- bare (111)-oriented copper surface, ordered monolayer of the thiol C2H6S (R-SH → RS* + ½ H2, R = ethyl), 3.64 molecules per nm², 1 per cell: rev-vdW-DF2 (remark: this kind of calculation missed its lab check; without the metal adatoms that real thiolates bind) monolayer thickness (from the uncoated surface's top atom to the molecules', not counting H) 3.5 Å
- clean (001) surface of monoclinic WO₃, ordered monolayer of the phosphonic acid C12H11O3P (R-PO(OH)2 → RPO3H* + H*, R = biphenyl-4-yl, H* on a surface anion), 1.84 molecules per nm², 1 per cell: rev-vdW-DF2 (remark: this kind of calculation missed its lab check; protons moved, so the layer isn't quite the equation's product) monolayer thickness (from the uncoated surface's top atom to the molecules', not counting H) 4.8 Å
- bare (110)-oriented tungsten surface, ordered monolayer of the thiol C4H10S (R-SH → RS* + ½ H2, R = butyl), 4.72 molecules per nm², 1 per cell: rev-vdW-DF2 (remark: this kind of calculation missed its lab check) monolayer thickness (from the uncoated surface's top atom to the molecules', not counting H) 6.4 Å
- bare Cu2O(111), ordered monolayer of the alcohol C10H5F17O (R-OH → RO* + H*, R = 1H,1H,2H,2H-perfluorodecyl, H* on a surface anion), 3.23 molecules per nm², 1 per cell: rev-vdW-DF2 (remark: this kind of calculation missed its lab check; a non-stoichiometric surface may be more stable; protons moved, so the layer isn't quite the equation's product; includes a rearrangement of the surface) monolayer thickness (from the uncoated surface's top atom to the molecules', not counting H) 11.9 Å
- β-phase Si₃N₄(0001) (areal densities: OH 6.0 nm⁻², NH 6.0 nm⁻²), ordered monolayer of the aminosilane C16H37NSi (O-H* + R-SiMe2(NMe2) → O-SiMe2R* + HNMe2, R = dodecyl), 2 molecules per nm², 1 per cell: rev-vdW-DF2 (remark: this kind of calculation missed its lab check) monolayer thickness (from the uncoated surface's top atom to the molecules', not counting H) 7.9 Å
- bare (0001)-oriented cobalt surface, ordered monolayer of the phosphonic acid C11H25O4P (R-PO(OH)2 → RPO3H* + ½ H2, R = 11-hydroxyundecyl), 3.81 molecules per nm², 1 per cell: rev-vdW-DF2 (remark: this kind of calculation missed its lab check) monolayer thickness (from the uncoated surface's top atom to the molecules', not counting H) 12.5 Å
- bare (0001)-oriented ruthenium surface, ordered monolayer of the thiol C12H10S (R-SH → RS* + ½ H2, R = biphenyl-4-yl), 4.54 molecules per nm², 2 per cell: rev-vdW-DF2 (remark: this kind of calculation missed its lab check) monolayer thickness (from the uncoated surface's top atom to the molecules', not counting H) 10.5 Å
- Si(100)-(2×1), with one H on each dimer atom, ordered monolayer of the alkene C14H25F3 (Si-H* + R-CH=CH2 → Si-CH2CH2R*, R = 12,12,12-trifluorododecyl), 3.38 molecules per nm², 2 per cell: rev-vdW-DF2 (remark: this kind of calculation missed its lab check) monolayer thickness (from the uncoated surface's top atom to the molecules', not counting H) 13.3 Å